Relaxed structures from a DFT study of Zn on Hf's site near the interface of amorphous HfO2 on amorphous InGa3Zn2O8

They can include metastable forms and reference structures, such as a clean host or a free molecule. Learned potentials proposed many of the starting structures, and made any amorphous part.

A periodic cell (Ga60Hf79In20O320Zn41, charge +1, net moment 1 μB), relaxed in HSE06:
520
Lattice="11 11 0 -11 11 0 0 0 25.96" pbc="T T T"
O -4.701 8.392 0.017
O 6.262 8.419 0.014
Ga 0.85 4.845 0.195
Ga 0.851 15.839 0.201
O 0.62 1.334 0.377
O 0.627 12.328 0.387
Ga -9.19 9.342 0.567
Ga 1.806 9.34 0.562
O 4.288 10.989 0.649
O 4.491 5.763 0.724
O -6.702 10.981 0.663
O 4.516 16.738 0.728
O 0.579 7.995 0.789
O 0.522 19.055 0.833
O -7.548 8.454 0.912
O 3.453 8.471 0.912
O -0.725 16.83 0.948
O -0.738 5.83 0.951
Zn -6.239 12.889 1.004
Zn 4.76 12.89 0.986
In -1.275 2.433 1.094
In -1.274 13.445 1.102
O -3.293 9.972 1.323
O 7.708 9.958 1.318
O 1.826 5.495 1.676
O -3.806 5.865 1.714
Zn 7.284 11.85 1.708
Zn -3.721 11.858 1.715
O 1.836 16.514 1.668
O -3.828 16.857 1.721
Zn -3.902 7.969 1.793
Zn 7.076 7.968 1.782
In 9.783 9.81 1.826
In -1.221 9.83 1.853
O 1.012 10.347 1.933
O -9.966 10.368 1.93
Ga -6.489 9.776 2.1
Ga 4.507 9.777 2.085
Ga -9.605 12.291 2.13
Ga 1.397 12.297 2.13
O -4.77 13.601 2.142
O 6.214 13.62 2.143
Zn -5.26 15.559 2.144
Zn 5.722 15.581 2.104
O -7.852 13.02 2.186
O 3.15 13.032 2.17
Ga 0.514 6.763 2.269
O -1.94 7.801 2.337
Ga 0.512 17.77 2.269
O -1.969 18.782 2.331
O 0.58 3.02 2.387
In 3.469 6.766 2.449
O 0.592 14.043 2.376
O -2.112 3.714 2.546
Ga -2.095 5.596 2.538
O -1.648 11.87 2.47
O 9.34 11.857 2.461
O -2.114 14.726 2.546
Ga -2.111 16.609 2.546
In 3.466 17.775 2.461
Zn 2.622 3.842 2.687
Zn 2.637 14.848 2.695
O -5.768 8.078 2.853
O 5.226 8.084 2.857
O -5.235 11.05 3.002
O 5.778 11.056 2.979
O 1.717 7.853 3.139
O 1.717 18.852 3.152
O 4.228 4.904 3.355
O 3.338 10.189 3.446
O 4.239 15.932 3.369
O -0.4 5.776 3.548
O -7.668 10.155 3.459
O -0.406 16.795 3.547
Zn -3.424 13.839 3.647
Zn 7.552 13.862 3.63
Ga -9.504 9.663 3.715
Ga 1.517 9.661 3.716
Zn -6.977 11.996 3.713
Zn 4.06 12.024 3.694
Ga 0.181 4.058 3.892
Ga 0.182 15.08 3.882
O -0.708 9.66 3.998
O 1.178 11.764 4.045
O -0.689 20.645 3.958
O -9.821 11.754 4.067
O -2.805 6.065 4.289
O -2.817 17.064 4.295
In -1.94 7.967 4.489
Ga -4.238 10.676 4.48
Ga 6.764 10.658 4.457
In -0.904 11.816 4.505
In 10.103 11.794 4.487
In -1.94 18.962 4.478
O 1.911 4.27 4.556
O 1.916 15.285 4.552
Ga -5.523 7.891 4.695
Ga 5.473 7.868 4.702
O -3.882 8.907 4.661
O 7.111 8.895 4.666
O 3.497 6.902 4.844
O -2.975 12.023 4.904
O 8.048 11.974 4.928
O 3.486 17.918 4.887
O -0.737 2.951 5.035
O -0.73 13.978 5.024
O -4.443 14.611 5.033
Ga 3.47 5.063 5.143
O 6.611 14.59 5.091
Ga 3.472 16.072 5.155
O -7.318 12.883 5.325
O 3.704 13 5.255
Ga -3.761 5.206 5.559
O 1.638 9.302 5.562
Ga -3.764 16.189 5.569
O 1.636 20.361 5.578
O 5.915 6.441 5.727
O -5.066 6.468 5.721
O -5.077 11.259 6
O 5.904 11.264 5.959
In 1.916 12.284 5.977
Ga 2.783 8.024 6.09
In -9.097 12.165 6.05
Zn -5.938 13.906 6.145
Ga 2.799 19.09 6.1
Zn 5.093 13.909 6.182
O -6.39 8.733 6.293
O 4.592 8.697 6.309
O -1.25 7.892 6.444
O -1.252 18.934 6.424
O -0.182 0.324 6.546
O -0.141 11.336 6.519
Zn 0.031 9.33 6.645
Zn 0.041 20.326 6.694
Ga -0.519 3.368 6.803
O 4.059 4.53 6.812
Ga 7.5 12.108 6.76
Ga -3.5 12.182 6.764
Ga -0.551 14.463 6.793
O 4.106 15.563 6.824
Ga -6.217 10.402 7.103
Ga 4.777 10.381 7.07
O -2.973 16.148 7.244
O -0.355 16.232 7.154
O 1.064 2.586 7.347
O -0.399 5.123 7.251
O -3.003 5.175 7.266
O 3.082 11.051 7.324
O 1.052 13.66 7.286
Zn 5.68 7.248 7.419
Zn -5.31 7.302 7.396
O -7.936 10.96 7.449
O -1.896 13.326 7.485
O -4.678 13.377 7.536
O -1.875 2.323 7.601
Ga -1.795 6.566 7.587
O 6.373 13.328 7.572
Ga -1.825 17.593 7.552
O 2.099 7.373 7.659
O -2.635 10.758 7.685
O 2.106 18.564 7.72
O 8.35 10.773 7.793
Ga -1.052 11.699 8.134
Zn 0.996 5.846 8.239
O 7.438 7.639 8.203
Ga 9.966 11.641 8.22
Zn 0.97 17.001 8.211
O -3.576 7.642 8.259
O 0.527 9.766 8.581
O -5.21 10.293 8.617
O 5.826 10.383 8.563
In -3.279 3.615 8.71
Ga 4.264 4.676 8.726
Ga 4.293 15.743 8.739
O 0.443 20.877 8.681
Ga -3.471 9.45 8.789
Ga 7.469 9.399 8.819
Ga 2.272 10.373 8.83
In -3.259 14.57 8.788
O -6.399 6.745 8.894
O 4.58 6.665 8.898
Zn 1.914 13.674 8.914
Zn 1.801 2.671 9.045
Ga -8.743 10.354 8.988
O 3.879 13.941 9.112
O -0.731 17.985 9.122
O -0.767 6.846 9.194
Zn 5.577 12.479 9.159
Zn -5.443 12.558 9.154
O -7.206 13.903 9.163
Ga 2.884 7.396 9.398
Ga 2.901 18.459 9.448
O 3.497 9.184 9.51
O -4.957 15.633 9.469
O 6.072 15.716 9.532
O 2.423 16.566 9.542
O 2.412 5.452 9.579
O -7.519 9.221 9.823
O -3.615 12.724 9.788
Ga -0.186 8.673 9.907
O 2.085 11.818 9.912
O -0.868 12.004 9.947
O -1.96 9.288 9.983
O -8.994 11.808 10.03
O -1.673 15.179 9.973
Ga -0.276 19.731 9.985
In -4.567 6.709 10.131
O 8.94 9.357 10.113
O 9.957 12.009 10.063
O 7.212 13.087 10.135
In 6.391 6.582 10.166
O -2.141 4.185 10.492
O 6.415 8.792 10.464
O -4.438 8.898 10.54
Ga -1.369 16.868 10.53
O 1.39 7.797 10.552
Ga 4.868 9.865 10.65
O 1.337 18.864 10.591
Ga -1.393 5.863 10.687
Ga -5.978 9.956 10.67
O 4.871 11.682 10.727
O -6.091 11.759 10.747
O 1.385 14.254 10.678
O 1.19 3.172 10.806
Ga -2.49 12.009 10.949
Ga 8.337 11.919 10.997
Zn 0.658 11.375 11.074
In 3.447 13.115 11.113
O -2.769 17.835 11.104
Zn -10.46 11.479 11.192
In -7.588 13.077 11.174
O -2.771 6.887 11.254
Ga 1.942 15.992 11.333
Ga 1.901 4.874 11.382
Ga -2.84 8.786 11.604
Ga 7.942 8.798 11.638
O 0.027 5.322 11.684
O 0.097 9.576 11.718
In -0.416 14.155 11.658
Zn 7.346 14.47 11.688
O 3.581 15.14 11.672
O 0.01 16.359 11.656
O 3.567 4.077 11.783
O 0.062 20.629 11.836
O -5.759 6.649 11.862
O 5.285 6.568 11.923
In -0.61 3.105 12.092
O 7.639 10.694 12.175
O -2.14 13.294 12.176
O 4.405 9.324 12.344
O -2.674 10.659 12.251
Ga 1.088 8.086 12.438
O 8.48 13.043 12.515
Ga 4.864 16.026 12.536
Ga 1.117 19.076 12.471
Ga 4.848 5.01 12.636
O -5.977 9.697 12.587
O 2.07 6.411 12.814
O 0.337 12.203 12.804
O 2.087 17.352 12.778
O 0.162 1.279 12.945
O -8.01 12.061 12.92
O 3.132 12.226 12.926
O 6.146 14.867 13.083
Zn -5.258 7.899 13.209
Zn 5.668 8.071 13.156
Zn -0.833 10.65 13.178
O -0.467 7.418 13.334
O 7.583 8.241 13.32
Zn -3.192 14.346 13.259
O 1.241 3.755 13.418
O -3.388 8.499 13.389
Zn 10.327 10.438 13.445
O 1.027 14.715 13.389
O -4.969 14.881 13.434
O -0.38 18.465 13.449
Zn 3.398 10.342 13.519
Zn -7.526 10.263 13.571
Zn -4.297 10.403 13.558
O -1.38 4.245 13.737
Hf 0.195 5.537 13.844
O -1.716 15.548 13.78
Hf 0.08 16.51 13.83
O 2.227 19.671 13.932
O 1.967 8.76 14.023
O -4.587 12.451 14.026
Hf 7.384 11.836 14.056
Hf 1.792 13.036 14.112
Hf 1.799 2.034 14.158
O 4.23 16.248 14.295
O 4.179 5.387 14.397
Zn -2.056 18.594 14.504
Zn -1.949 7.667 14.555
Hf 3.089 17.871 14.648
Hf 3.052 7.059 14.655
O 8.818 10.702 14.706
O -6.091 7.78 14.943
O 4.847 7.963 14.919
O 5.686 12.861 14.908
O -0.401 10.398 15.04
O -5.422 12.784 14.953
O 0.24 21.464 15.145
O 6.085 10.473 15.208
Hf 5.312 14.801 15.195
O 1.576 5.796 15.33
O 2.853 10.948 15.304
O 8.522 13.138 15.302
O -2.269 13.325 15.276
Hf -5.866 14.943 15.328
O 1.537 16.712 15.291
O -5.027 10.294 15.397
O -8.022 10.858 15.388
O -7.827 13.931 15.498
O 3.125 13.919 15.479
O -3.974 4.908 15.641
O -1.026 5.941 15.58
Hf -2.109 4.148 15.689
O -0.989 16.986 15.68
O 0.692 1.879 15.845
O 0.721 12.757 15.849
O -4.049 15.952 15.827
Hf -2.101 15.269 15.873
O -3.003 7.946 16.123
Hf 1.29 9.521 16.066
Hf 9.935 11.814 16.085
Hf -1.101 12.021 16.147
O -3.018 18.918 16.141
Hf 4.636 11.566 16.246
Hf 1.518 20.417 16.172
Hf 6.129 8.737 16.361
O 2.549 7.84 16.528
Hf -4.881 8.571 16.463
Hf -6.387 11.325 16.481
O 2.635 18.634 16.578
O -0.142 8.099 16.764
O -0.05 19.1 16.832
O -0.071 4.027 16.934
Hf 0.543 6.164 17.032
O -0.097 14.985 16.952
Hf 0.612 17.178 17.054
Hf 1.847 2.973 17.198
Hf 1.854 13.98 17.173
O 5.272 14.933 17.197
O -5.832 14.996 17.322
O 4.608 9.758 17.393
O -1.213 10.435 17.531
O 9.855 10.383 17.545
O -5.597 7.058 17.642
O 5.4 7.186 17.585
O -6.362 9.628 17.57
O -2.582 4.247 17.67
O -5.017 12.122 17.74
O 5.949 12.118 17.687
Hf -1.982 8.504 17.836
O 1.882 10.225 17.779
O 3.452 12.764 17.838
O -2.615 15.294 17.813
Hf -1.972 19.475 17.814
O -1.442 1.83 17.86
Hf -4.231 5.458 17.881
O -8.966 10.163 17.878
O -7.545 12.726 17.877
O -1.484 12.86 17.941
Hf -4.284 16.541 17.928
O 2.089 4.848 17.974
O 7.253 9.558 18.021
O 2.096 15.829 18.003
O -3.774 9.509 18.087
Hf 3.58 8.059 18.355
Hf -7.416 7.962 18.468
O 1.022 1.808 18.679
O -2.843 6.783 18.678
O 1.013 12.82 18.66
O -2.862 17.809 18.727
Hf -0.944 3.626 18.839
O -0.299 5.733 18.871
Hf -5.784 13.734 18.92
Hf 5.214 13.733 18.866
Hf -0.921 14.631 18.915
O -0.289 16.72 18.887
O 1.621 7.525 18.985
O 1.626 18.5 19.036
Hf 10.111 11.453 19.246
Hf 6.503 10.987 19.346
Hf -0.881 11.428 19.265
Hf 2.617 11.466 19.3
Hf -4.484 10.979 19.41
Hf -8.383 11.473 19.384
O 6.104 15.611 19.541
O 3.793 6.394 19.63
O -0.927 8.396 19.578
O -4.884 15.623 19.61
O -0.926 19.366 19.591
O 3.781 17.332 19.674
O 6.923 13.039 19.832
Hf 1.75 5.63 19.898
O 3.352 9.412 19.948
O -4.081 13.041 19.889
Hf 1.735 16.598 19.948
O -7.625 9.37 20.026
O -6.391 11.892 20.029
O 4.612 11.898 19.982
O 8.419 10.787 20.148
O -2.172 4.481 20.208
O -10.236 10.715 20.186
O 0.783 10.724 20.188
O -2.573 10.781 20.176
O 0.697 3.922 20.317
O -2.124 15.475 20.309
Hf -1.589 6.443 20.43
O 0.708 14.899 20.357
O -1.159 2.083 20.46
Hf 0.88 8.723 20.535
O -1.117 13.049 20.484
O -6.895 14.405 20.48
O 4.118 14.4 20.459
Hf -1.592 17.458 20.461
Hf 0.857 19.72 20.569
O 6.166 9.772 20.986
O -4.817 9.781 21.051
O 2.345 12.554 21.129
Hf 4.681 5.313 21.221
O -8.687 12.58 21.176
Hf 4.69 16.273 21.238
O 0.368 6.756 21.261
O -2.951 7.664 21.331
Hf -3.471 14.329 21.313
Hf 7.575 14.285 21.284
O 0.364 17.74 21.295
O -2.958 18.672 21.352
Hf 0.522 2.336 21.538
Hf 0.557 13.275 21.546
O 2.619 5.583 21.734
Hf 4.356 9.037 21.834
O 2.621 16.571 21.774
Hf -6.636 9.034 21.875
Hf -2.841 9.591 21.875
Hf 8.128 9.608 21.852
O -4.408 4.893 22.035
O -5.727 7.169 21.994
O 5.258 7.187 21.993
O -0.701 9.443 21.97
Hf 4.169 12.983 22.033
O -0.718 20.434 21.974
O 2.283 8.413 22.07
Hf -6.851 13.007 22.076
O -4.434 15.926 22.08
O 2.273 19.414 22.11
O -1.908 5.659 22.422
O -6.828 10.948 22.537
O 4.19 10.942 22.514
O 6.187 13.139 22.496
O -4.84 13.165 22.535
O -1.92 16.698 22.496
O -2.352 2.837 22.944
Hf -3.77 6.655 22.947
O -2.369 13.83 22.943
O -6.821 14.984 22.936
O 4.205 14.961 22.925
Hf -3.783 17.684 22.983
O 0.432 3.488 23.142
Hf 1.622 6.749 23.077
O 0.439 14.454 23.144
Hf 1.626 17.753 23.104
O 0.412 0.942 23.245
O 0.435 11.924 23.245
O -3.74 8.672 23.535
O 7.199 8.717 23.508
O -2.285 10.731 23.53
O 8.696 10.745 23.509
Hf -0.293 10.138 23.788
Hf -0.313 21.149 23.781
Hf -1.391 4.398 23.901
Hf -1.366 15.36 23.88
O 0.341 8.185 23.971
O -6.719 8.909 24.016
O 4.255 8.911 23.987
O -7.852 12.7 24.048
O 3.149 12.691 24.021
O 0.344 19.195 23.99
O 3.091 6.37 24.396
Hf -3.93 13.214 24.42
Hf 7.077 13.197 24.398
O 3.106 17.366 24.417
O 0.305 5.78 24.509
O -5.204 5.97 24.474
O 5.779 5.983 24.488
O 0.297 16.778 24.513
Hf -7.086 10.843 24.572
Hf 3.916 10.839 24.554
Hf 1.241 2.193 24.671
O -2.477 6.476 24.697
O -4.928 11.299 24.675
O 6.06 11.301 24.664
Hf 1.255 13.182 24.679
Hf 4.121 4.503 24.824
Hf 4.129 15.49 24.813
O -2.539 17.601 24.756
O -9.084 10.27 24.963
O 1.901 10.271 24.957
O -2.992 3.897 25.094
O -2.978 14.929 25.081
Hf -3.488 9.972 25.17
Hf 7.501 9.972 25.163
Hf -0.802 7.345 25.406
Hf -6.353 7.458 25.375
Hf 4.624 7.472 25.363
O -5.602 14.012 25.415
O 5.399 14 25.398
Hf -0.811 18.346 25.41
O -0.348 3.496 25.537
O 2.311 3.825 25.48
O -1.372 9.392 25.538
O -0.338 14.487 25.538
O 2.317 14.821 25.475
O -1.383 20.412 25.521
Zn -3.796 5.474 25.817
Zn -3.801 16.488 25.822
O -2.806 12.284 25.883
O 8.184 12.265 25.875
